{"formula": "Sc5Te2", "sg": "C2/c", "xc": "r²SCAN", "density [g/cc]": 4.53, "energy above the lowest-energy combination of other phases [meV/atom]": 127, "crystal binding energy relative to isolated atoms [eV/atom]": 4.19, "D(E_F) [per eV per atom]": 0.97}
{"formula": "CaIrO3", "sg": "Cmcm", "case": "(010) surface, slab: large", "xc": "RPBE", "DFT (RPBE) adsorption energy for H* [eV]": -0.54, "CH3 adsorption energy (RPBE) [eV]": 1.22, "relative adsorption energy E_ad(H) − E_ad(CH3) at the RPBE level [eV]": -1.77}
{"formula": "CaMg6Hf(BO3)6", "sg": "R-3", "xc": "HSE06", "calculated E_g [eV]": 5.95}
{"formula": "CuHg2GaSe4", "sg": "I-4", "case": "spin-restricted", "xc": "r²SCAN", "volume per atom [Å3/atom]": 25.4}
{"formula": "La10MgGa9O30", "sg": "P-1", "xc": "r²SCAN", "volume per atom [Å3/atom]": 11.8}
{"formula": "(11-2) yavapaiite-type BaGe(PO4)2 surface", "xc": "r²SCAN", "VBM depth below vacuum (semi-local functional) [eV]": 8.08, "electron affinity (semilocal DFT) [eV]": 2.73}
{"formula": "Mo3Zn2N", "sg": "P4_132", "xc": "r²SCAN", "density [g/cc]": 9.26, "energy above the lowest-energy combination of other phases [meV/atom]": 33, "crystal binding energy relative to isolated atoms [eV/atom]": 4.31, "D(E_F) [per eV per atom]": 0.54}
{"formula": "MgTi3Co4", "sg": "R-3m", "xc": "r²SCAN", "maximum atomic magnetic moment μ_max [μ_B]": 1.20, "magnetization [T]": 0.22, "Fermi-level spin polarization magnitude [%]": 88, "energetic preference for ferromagnetism over the lowest-lying alternative ordering [meV per magnetic atom]": 39}
{"formula": "Ti8N5", "sg": "P-4m2", "case": "(001) surface", "xc": "BEEF-vdW, on RPBE's structures", "ΔE_ads of H* (DFT, BEEF-vdW) [eV]": -0.67}
{"formula": "CaZn15Ta8N24", "sg": "P1", "xc": "r²SCANh", "volume per atom [Å3/atom]": 12.8}
{"formula": "Bi2Mg4O9", "sg": "P3c1", "xc": "HSE06", "calculated smallest valence-to-conduction band separation at the same k-point [eV]": 2.46, "calculated fundamental gap including spin–orbit effects [eV]": 2.47, "density [g/cc]": 6.37, "energy above the lowest-energy combination of other phases [meV/atom]": 36}
{"formula": "In4SnSe8", "sg": "I-4", "xc": "r²SCAN+rVV10", "formation energy per atom [eV/atom]": -0.59}
{"formula": "Sr6Ca7", "sg": "R-3m", "xc": "r²SCAN", "average energy of a set of vacancies [eV]": 0.62}
{"formula": "(010) Ti2ZnN surface", "sg": "Cmcm", "xc": "r²SCAN", "surface energy per unit area [J/m2]": 1.76}
{"formula": "(11-22) Ba3CoN3 surface", "sg": "P6_3/m", "xc": "r²SCAN", "E_vac − E_F [eV]": 1.83}
{"formula": "BiIn2Te4", "sg": "I4/m", "xc": "r²SCAN+rVV10", "elastic shear modulus [GPa]": 14, "E [GPa]": 33}
{"formula": "indium(II) selenide", "sg": "Pnnm", "xc": "the study of doping limits (r²SCAN+rVV10, against HSE06's band edges)", "p-type Fermi level limit above E_v [eV]": -0.16, "upper limit of the Fermi level under n-type doping, measured down from the CBM [eV]": -0.48, "lower of the two doping limits, each measured into the gap from its band edge [eV]": -0.48}
{"formula": "(20-1) InSb2Se surface", "sg": "P-1", "xc": "r²SCAN+rVV10", "surface energy per unit area [J/m2]": 0.12}
{"formula": "ZnBe3Te4", "sg": "P-43m", "xc": "r²SCAN+rVV10", "calculated E_g [eV]": 2.21}
{"formula": "(111) Nb3Pd surface", "sg": "Pm-3n", "xc": "r²SCAN", "E_vac − E_F [eV]": 3.82}
{"formula": "Cu3Ag4", "sg": "R-3m", "xc": "r²SCAN", "formation energy per atom [eV/atom]": 0.10}
{"formula": "LaNi2Zn3", "sg": "P6/mmm", "xc": "r²SCAN", "volume per atom [Å3/atom]": 16.1}
{"formula": "(112) LuCuGa2 surface", "sg": "Cmcm", "xc": "r²SCAN", "surface energy per unit area [J/m2]": 1.24}
{"formula": "Sr3Pt", "sg": "Pnma", "case": "spin-restricted", "xc": "r²SCAN", "volume per atom [Å3/atom]": 38.0}